First-principles data

DFT-PBEsol run on Mg3La3Au2In (P-62m), (10-10) surface, 13.1 Å film finished: density of states within about 0.2 eV of the Fermi level = 0.777 states/eV per atom
DFT (LDA) run on Cr₄ZnC₂P (P-6m2), (11-20) facet, 5.7 Å film finished: density of states within about 0.2 eV of the Fermi level = 0.883 states/eV per atom, spin polarisation near the Fermi level = 0.59 %, largest spin moment on one atom = 2.588 μB
HISS run on Mg₃Au₂Ag₂ (R-3m), (0001) facet, 6.7 Å film finished: density of states within about 0.2 eV of the Fermi level = 0.291 states/eV per atom
r²SCAN+SOC run on SrAg₃Ga (I4mm), (100) facet, 9.4 Å film (remark: doubtful) finished: density of states within about 0.2 eV of the Fermi level = 0.362 states/eV per atom
TM run on NbPdGa (I4mm), (110) facet, 10.2 Å film finished: density of states within about 0.2 eV of the Fermi level = 0.601 states/eV per atom
DFT-r2SCAN run on SrMgAu₂Zn₂ (P-3m1) finished: density of states within about 0.2 eV of the Fermi level = 0.383 states/eV per atom
DFT-HSE06 run on Mg3Sc3Pd2Au (P-62m), (10-10) surface, 6.2 Å film finished: density of states within about 0.2 eV of the Fermi level = 0.676 states/eV per atom
DFT-PBEsol run on NbW₂ (P-3m1), (0001) facet, 11.0 Å film finished: density of states within about 0.2 eV of the Fermi level = 0.883 states/eV per atom
DFT-HSE06 run on Nb₅WMn₄ (P4/mmm), (101) facet, 12.0 Å film finished: density of states within about 0.2 eV of the Fermi level = 0.385 states/eV per atom, spin polarisation near the Fermi level = -2.97 %, largest spin moment on one atom = 4.224 μB
DFT-HSE06 run on TaFe₄Al₃ (P4/mmm) finished: density of states within about 0.2 eV of the Fermi level = 0.368 states/eV per atom, spin polarisation near the Fermi level = -31.45 %, largest spin moment on one atom = 2.627 μB
r²SCAN+SOC run on Ba9Ga4 (I4/m), (101) surface, 10.4 Å film finished: density of states within about 0.2 eV of the Fermi level = 0.902 states/eV per atom
PBEsol+SOC run on MnRh2Ga (Fm-3m) finished: density of states within about 0.2 eV of the Fermi level = 0.646 states/eV per atom, largest spin moment on one atom = 3.417 μB, largest orbital moment on one atom, in size = 0.033 μB
DFT-HSE06 run on Mg₇In₂Ga₂ (C2/m), (100) facet, 3.4 Å film finished: density of states within about 0.2 eV of the Fermi level = 0.518 states/eV per atom
DFT-HSE06 run on TaRu5Si4 (P4/mmm), (101) surface, 11.4 Å film finished: density of states within about 0.2 eV of the Fermi level = 0.255 states/eV per atom
DFT-r2SCAN run on Sc6RuGe2 (P-62m) finished: density of states within about 0.2 eV of the Fermi level = 0.780 states/eV per atom
optPBE-vdW run on La₃NPBi (P2₁/m), (010) facet, 6.5 Å film finished: density of states within about 0.2 eV of the Fermi level = 0.468 states/eV per atom
DFT-PBEsol run on Ni4Cu5 (I4/mmm) finished: density of states within about 0.2 eV of the Fermi level = 1.109 states/eV per atom, spin polarisation near the Fermi level = -22.29 %, shear modulus (Hill average) = 74.69 GPa, Young's modulus (Hill average) = 198.7 GPa, elastic constant C11 = 326.6 GPa, elastic constant C12 = 92.04 GPa
AM05 run on Mn₅Fe₂Ni₃ (P4/mmm) finished: density of states within about 0.2 eV of the Fermi level = 1.021 states/eV per atom, spin polarisation near the Fermi level = 17.92 %, largest spin moment on one atom = 3.309 μB
DFT-PBEsol run on Co₅Si (P4/mmm), (110) facet, 3.6 Å film finished: density of states within about 0.2 eV of the Fermi level = 0.965 states/eV per atom, spin polarisation near the Fermi level = -48.91 %, largest spin moment on one atom = 1.751 μB
MS0 run on TaMoS₃Se (Pmc2₁), freestanding sheet, 2 layers finished: density of states within about 0.2 eV of the Fermi level = 0.387 states/eV per atom
DFT-PBEsol run on WAl, thin (001)-oriented layer, about 12 Å thick ({100} on the underlying cubic axes) finished: density of states within about 0.2 eV of the Fermi level = 0.211 states/eV per atom
DFT-r2SCAN run on Ti₂VFe (P4/mmm) finished: density of states within about 0.2 eV of the Fermi level = 1.061 states/eV per atom, mean Fermi velocity = 3.190 10⁵ m/s, shear modulus (Hill average) = 75.53 GPa, Young's modulus (Hill average) = 197.2 GPa, elastic constant C11 = 316.5 GPa, elastic constant C12 = 93.36 GPa
r²SCAN+SOC run on La₃GeS₂ (Immm), (001) facet, 12.5 Å film finished: density of states within about 0.2 eV of the Fermi level = 0.345 states/eV per atom
r²SCAN+SOC run on Ca₃Mg₄Y₂ (P-3m1), (11-20) facet, 11.0 Å film finished: density of states within about 0.2 eV of the Fermi level = 1.121 states/eV per atom